Simulation summary

BN (F-43m), S on N's site next to a vacancy of B, charge +1, spin 1/2, about Cs symmetry, nucleus: N with 3 B at 1.53 to 1.55 Å, with the most spin, mean of 2 alike by DD-PBE0 on HSE06 geometries (remark: may be spin-contaminated) => ¹⁴N isotropic hyperfine coupling constant 45.0 MHz, ¹⁴N anisotropic hyperfine constant b (A∥ = a + 2b) 32.6 MHz, ¹⁴N NQCC 2.73 MHz, integrated spin magnetization in the atom's Voronoi volume 0.595 electrons
wurtzite GaN (P63mc), Pt on Ga's site, charge +1, spin 1, about Cs symmetry, nucleus: N with 3 Ga at 1.95 to 1.96 Å and 1 Pt at 2.11 Å, 2.11 Å from the atom with the most spin by DD-PBE0 on HSE06 geometries (remark: the ground state is unsure) => ¹⁴N isotropic hyperfine coupling constant 17.4 MHz, ¹⁴N anisotropic hyperfine constant b (A∥ = a + 2b) 6.58 MHz, ¹⁴N NQCC 1.50 MHz, integrated spin magnetization in the atom's Voronoi volume 0.329 electrons
aluminium nitride, complex of germanium at the aluminum position and hafnium at the aluminum position, charge -1, spin 1/2, about Cs symmetry, nucleus: N with 3 Al at 1.86 to 1.89 Å and 1 Hf at 2.11 Å, 2.11 Å from the atom with the most spin, mean of 2 alike by DD-PBE0 on HSE06 geometries => ¹⁴N isotropic hyperfine coupling constant 1.67 MHz, ¹⁴N anisotropic hyperfine constant b (A∥ = a + 2b) 1.46 MHz, ¹⁴N NQCC -0.85 MHz, integrated spin magnetization in the atom's Voronoi volume 0.043 electrons
magnesium monoxide, complex of nitrogen at the oxygen position and a vacant magnesium site, charge 0, spin 1/2, about Cs symmetry, nucleus: N with 1 O at 1.42 Å and 3 Mg at 2.10 to 2.21 Å, part of the defect and with the most spin by r²SCAN on HSE06 geometries (remark: this charge is never the stable one; in a test radical the isotropic part was over 25% off the all-electron value) => ¹⁴N isotropic hyperfine coupling constant 54.9 MHz, ¹⁴N anisotropic hyperfine constant b (A∥ = a + 2b) 35.7 MHz
β-trisilicon tetranitride (P6<sub>3</sub>/m), complex of aluminum at the silicon position and boron at the silicon position, charge -1, spin 1/2, about Cs symmetry, nucleus: N with 1 B at 1.63 Å, 1 Si at 1.78 Å and 1 Al at 1.90 Å, with the most spin by DD-PBE0 on HSE06 geometries => ¹⁴N isotropic hyperfine coupling constant 29.2 MHz, ¹⁴N anisotropic hyperfine constant b (A∥ = a + 2b) 38.0 MHz, ¹⁴N NQCC 4.27 MHz, integrated spin magnetization in the atom's Voronoi volume 0.778 electrons
Si2N2O (Cmc21), C on N's site next to P on Si's site, charge +1, spin 1/2, about C1 symmetry, nucleus: N with 3 Si at 1.71 to 1.74 Å, 2.84 Å from the atom with the most spin by r²SCAN on HSE06 geometries (remark: in a test radical the isotropic part was over 25% off the all-electron value) => ¹⁴N isotropic hyperfine coupling constant 6.46 MHz, ¹⁴N anisotropic hyperfine constant b (A∥ = a + 2b) 2.00 MHz